Crystal; Symmetry; Method; Computed smallest direct band-gap energy Eg,dir [eV]; Computed E_gap with SO coupling [eV]
monoclinic Cl6 Cu1 Rh1 Tl1; C2, #5; HSE06; 1.98; 1.93